{"formula": "Si2CGe", "sg": "Pmm2", "case": "-1.5% strain applied along the [010] axis", "xc": "PET-MAD-S 1.6 (machine-learned potential)", "volume [Å³/atom]": 15}